Q: What does r2SCAN give for Fe₈Si [No. 139]?
A: The average volume of iron atoms by Bader partitioning is 11.5 Å^3 and the average volume of silicon atoms by Bader partitioning is 13.3 Å^3.